Within PET-OMat-S (machine-learned potential), rock-salt ScS (Fm3̄m, #225) (under biaxial strain of +4.5% in the (111) plane, other dimensions fixed) is found to have a lowest ω_opt(Γ) (< 0 if imaginary) of 250.6 cm-1.
Within DFT (LDA), rhombohedral MoSnLi₂O₆ (R3̄, #148) (-4.5% isotropic strain within the (0001) plane) is found to have a lowest ω_opt(Γ) (< 0 if imaginary) of 175.7 cm-1.
orthorhombic ordered Hg₀.₂₅Cd₀.₇₅S₀.₅Se₀.₅ (Pmm2, #25) was studied in DFT-PBEsol, where its lowest ω_opt(Γ) (< 0 if imaginary) equals 24.99 cm-1.
CdI2-type MgBr₂ (+1% isotropic strain within the (0001) plane) was studied in PET-MAD-S 1.6+D3(BJ) (machine-learned potential), where its lowest ω_opt(Γ) (< 0 if imaginary) equals 98.03 cm-1.
Within PET-MAD-S 1.6 (machine-learned potential), hexagonal ScY (P6̄m2, #187) (under biaxial strain of +2.4% in the (0001) plane, other dimensions fixed) is found to have a lowest ω_opt(Γ) (< 0 if imaginary) of 110.0 cm-1.
Sr2HfRuO6 (P4/mmm) was studied in SevenNet-l3i5 (machine-learned potential), where its lowest ω_opt(Γ) (< 0 if imaginary) equals 68.67 cm-1.
rhombohedral AuNa₃I₄ (R3̄m, #166) was studied in PET-MAD-S 1.6 (machine-learned potential), where its lowest ω_opt(Γ) (< 0 if imaginary) equals -33.29 cm-1.
orthorhombic ordered W₀.₅Mo₀.₅ (Cmme, #67) (pressure: 3 GPa) was studied in EAM (force field), where its lowest ω_opt(Γ) (< 0 if imaginary) equals 103.0 cm-1.